Calculated properties

WO2Cl2 (Cc, monoclinic)
functional: an independent-particle absorption spectrum (r²SCAN+D4, shifted to HSE06's gap)
photon energy at α = 1 × 10⁴ cm⁻¹: 3.54 eV
IPA optical dielectric constant: 4.50
long-wavelength birefringence in the independent-particle approximation: 0.260
long-wavelength refractive index (IPA): 2.12
Abbe number: 11.2
calculated absorption onset relative to the band gap: 0.29 eV

BaThTe4 (P21, monoclinic), gap: G0W0, wavelength: 1064, thickness: 500
functional: r²SCAN+rVV10 with independent particles and G0W0's gap, where absorption reaches 1 per μm
remark: by direct transitions alone, 0.54 eV above the indirect gap
photon energy at α = 1 × 10⁴ cm⁻¹: 0.93 eV

K2TeI4 (P4/mmm, tetragonal)
functional: an independent-particle absorption spectrum (r²SCAN, shifted to HSE06's gap)
remark: by direct transitions alone, 1.62 eV above the indirect gap
photon energy at α = 1 × 10⁴ cm⁻¹: 3.24 eV

B8S15 (Cm, monoclinic)
functional: r²SCAN with independent particles and HSE06's gap, where absorption reaches 1 per μm
remark: by direct transitions alone, 0.09 eV above the indirect gap
photon energy at α = 1 × 10⁴ cm⁻¹: 3.44 eV

RbAu (Pm-3m, cubic)
functional: r²SCAN+rVV10 with independent particles and r²SCAN+rVV10's gap, where absorption reaches 1 per μm
remark: by direct transitions alone, 1.39 eV above the indirect gap
photon energy at α = 1 × 10⁴ cm⁻¹: 1.73 eV

CrVO4-type InPO4 (Cmcm, orthorhombic)
functional: r²SCAN with independent particles and G0W0's gap, where absorption reaches 1 per μm
remark: by direct transitions alone, 1.62 eV above the indirect gap
photon energy at α = 1 × 10⁴ cm⁻¹: 7.26 eV

Ge3As2Te6 (R-3m, rhombohedral)
functional: r²SCAN with independent particles and optB86b-vdW's gap, where absorption reaches 1 per μm
remark: by direct transitions alone, 0.17 eV above the indirect gap
photon energy at α = 1 × 10⁴ cm⁻¹: 0.40 eV

ZrTiO4 (I41/amd, tetragonal)
functional: an independent-particle absorption spectrum (r²SCAN, shifted to HSE06's gap)
photon energy at α = 1 × 10⁴ cm⁻¹: 5.56 eV
IPA optical dielectric constant: 4.41
long-wavelength birefringence in the independent-particle approximation: 0.135
long-wavelength refractive index (IPA): 2.10
birefringence Δn at 589 nm for a photon energy below the direct gap: 0.145
index of refraction at λ = 589 nm (if hν is below the direct bandgap): 2.15
experiment: ZrTiO4 (Pbcn): refractive index 2.2 (film, at 500 nm)

tetragonal BiOI (P4/nmm)
functional: r²SCAN+rVV10 with independent particles and r²SCAN+rVV10's gap, where absorption reaches 1 per μm
remark: by direct transitions alone, 0.53 eV above the indirect gap
photon energy at α = 1 × 10⁴ cm⁻¹: 2.43 eV

NaHfF5 (Cmcm, orthorhombic), gap: HSE06, wavelength: 589, thickness: 500
functional: r²SCAN with independent particles and HSE06's gap, where absorption reaches 1 per μm
photon energy at α = 1 × 10⁴ cm⁻¹: 9.63 eV

PdIBr (P21/c)
functional: an independent-particle absorption spectrum (r²SCAN+rVV10, shifted to HSE06's gap)
photon energy at α = 1 × 10⁴ cm⁻¹: 1.81 eV
IPA optical dielectric constant: 10.53
polarization anisotropy of the absorption onset: 0.12 eV
calculated absorption onset relative to the band gap: 0.07 eV

Rb2Hg3S4 (Ibam, orthorhombic)
functional: r²SCAN+rVV10 with independent particles and HSE06's gap, where absorption reaches 1 per μm
remark: by direct transitions alone, 0.25 eV above the indirect gap
photon energy at α = 1 × 10⁴ cm⁻¹: 2.98 eV

KHgScS3 (P21/m, monoclinic), gap: HSE06, wavelength: 589, thickness: 500
functional: r²SCAN+rVV10 with independent particles and HSE06's gap, where absorption reaches 1 per μm
remark: by direct transitions alone, 0.51 eV above the indirect gap
photon energy at α = 1 × 10⁴ cm⁻¹: 3.28 eV

K4HfTe4 (Pnma, orthorhombic)
functional: r²SCAN+rVV10 with independent particles and HSE06's gap, where absorption reaches 1 per μm
remark: by direct transitions alone, 0.05 eV above the indirect gap
photon energy at α = 1 × 10⁴ cm⁻¹: 3.30 eV

RbK2Se3 (Amm2, orthorhombic)
functional: r²SCAN+rVV10 with independent particles and HSE06's gap, where absorption reaches 1 per μm
remark: by direct transitions alone, 2.22 eV above the indirect gap
photon energy at α = 1 × 10⁴ cm⁻¹: 4.00 eV

Au3Sc2InO6 (P63/mcm, hexagonal)
functional: r²SCAN+rVV10 with independent particles and HSE06's gap, where absorption reaches 1 per μm
remark: 0.60 eV above the gap
photon energy at α = 1 × 10⁴ cm⁻¹: 3.24 eV